Crystal & Symmetry & Case & Functional & Remark & Result \\
\hline
gas-phase reaction CH2I2 → CH2I + I & - & - & CCSD(T)//PBE0-D3(BJ) & - & bond dissociation enthalpy at 298 K 211.3 kJ/mol \\
wz-Ga$_{0.75}$Sc$_{0.25}$N with a cation-site La concentration of 2.08% & - & stress-free, single Ga$_{35}$Sc$_{12}$LaN$_{48}$ special quasirandom structure, collective polarization reversal through the hexagonal-BN-like intermediate & HSE06 on r²SCAN+rVV10 geometries & - & calculated band gap (at the transition state) 2.64 eV \\
aqueous cleavage of the B-O bond of [B(OH)2F-OSiH3]⁻ (a cluster model of borosilicate glass) by water (helped by H3PO4) & - & with 3 extra water molecules treated explicitly, 1 mol L⁻¹ etchant, via a dissociative pathway & LC-ωPBE-D3(BJ)/SMD//B3LYP-D4 & this method missed its lab check & Gibbs energy of the reactant complex relative to the separated reactants (25 °C) 1.9 kJ/mol; Gibbs energy of the first transition state relative to the separated reactants (B-O breaks, 25 °C) 32.0 kJ/mol; Gibbs energy of the intermediate relative to the separated reactants (with the bond broken and nothing in its place, 25 °C) 1.1 kJ/mol; Gibbs energy of the second transition state relative to the separated reactants (B-O forms, 25 °C) 34.1 kJ/mol; Gibbs energy of the product complex relative to the separated reactants (25 °C) 9.4 kJ/mol \\
the gas-phase dissociative electron attachment e⁻ + InH2(NH3) → InH2⁻ + NH3 & - & - & PBE0-D3(BJ)//ωB97X-D3(BJ) & not checked against measurements & thermochemical threshold energy at 0 K -0.73 eV \\
magnesium-doped ZrO$_{2}$ in the polar Pca2_1 phase, Mg on 3.12% of cation sites with compensating V_O on 1.56% of O sites & - & biaxially strained (+1%) (001) film, single Zr$_{31}$MgO$_{63}$ SQS, coherent polarization reversal, O-crossing path through Pbcm (cation planes traversed) & r²SCAN+rVV10 & - & mean travel of the anions relative to the cations 0.722 Å; effective charge of an anion over its travel -2.02 e \\
IrF$_{6}$* + H* → IrF$_{5}$* + HF* step on the (110) surface of IrAl with mixed Al/Ir termination & - & - & optB88-vdW//rev-vdW-DF2 & this method puts whole depositions too far uphill; the surface itself rearranges & reaction energy (each species adsorbed separately) -0.98 eV \\
reaction Ir(Cp)* → Ir(cyclo[CCHCHCHCH])* + H* on Si-terminated IrSi(011) (axes b < a < c) & - & - & RPBE//rev-vdW-DF2 & this method puts whole depositions too far uphill & reaction energy (each species adsorbed separately) 0.98 eV \\
SiCl$_{3}$N(CH$_{3}$)$_{2}$_ads → SiCl$_{2}$N(CH$_{3}$)$_{2}$_ads + Cl_ads on silicon-terminated tetragonal WSi$_{2}$(112) & - & - & r²SCAN+rVV10//rev-vdW-DF2 & not checked against measurements & reaction energy (each species adsorbed separately) -1.61 eV \\
zinc-blende Si$_{0.5}$Ge$_{0.5}$ & F$\bar{4}$3m, #216 & germanium–silicon divacancy, ordered alloy, lowest-energy configuration for each charge state & DFT-HSE06 & the spin is unsure; not checked against measurements & transition level above the valence band top at a hydrostatic volume change of -1.5% (-1/-2) 0.708 eV; transition level above the valence band top at a hydrostatic volume change of +1.5% (-1/-2) 0.584 eV; transition level above the valence band top at +2% biaxial strain in the (001) plane in the most favourable orientation (-1/-2) 0.572 eV; transition level above the valence band top at +1% strain under uniaxial stress along [110] in the most favourable orientation (-1/-2) 0.647 eV \\
a-InGaZnO (In:Ga:Zn = 5:1:6) & - & H atom (neighbours Zn at 1.68 Å (which has 4 O), Zn at 1.99 Å (4 O); nearest O at 2.35 and 2.55 Å) at interstitial H (charge 0; as H on metal; nearest metals Zn at 1.7 Å, Zn at 2.0 Å, Zn at 2.5 Å, In at 2.6 Å and Zn at 3.0 Å) & HSE06 on r²SCAN geometries & a learned potential made the glass; the structure isn't a minimum in HSE06; this form is never the stable one in HSE06 & net s spin on the atom (in its PAW sphere) 0.195 electrons \\
the fcc Cu(111) / about 10 Å of melt-quenched Ti2ON / fcc Cu(111) junction & - & the lowest in energy of 3 small samples, listed from the bottom up, close-packed rows parallel, the two leads aligned & DFT-r2SCAN & a learned potential made the glass & mean Bader charge of the interlayer's N atoms -1.70 e; mean Bader charge of the interlayer's Ti atoms 1.69 e; mean Bader charge of the interlayer's O atoms -1.34 e \\
aqueous cleavage of the Ge-Si bond of Ge(OSiH3)3-SiH3 (a cluster model of SiGe under its native oxide) by F⁻ & - & 3 extra explicit H2O, [etchant] = 1 M, associative pathway & ωB97M-V/SMD//B3LYP-D4 & this method missed its lab check; B3LYP-D4 and ωB97M-V disagree, so the saddle may be misplaced; ωB97M-V's barriers for Ge and SiGe are far above those from measured etch rates & Gibbs energy barrier at 25 °C (largest rise from the reactants or any minimum reached first) 159.9 kJ/mol; log10 of the Eyring rate per bond in s⁻¹ (25 °C, 1 mol/L of etchant) -15.2; log10 of the second-order Eyring rate constant per bond in L mol⁻¹ s⁻¹ (25 °C, dilute limit) -15.2 \\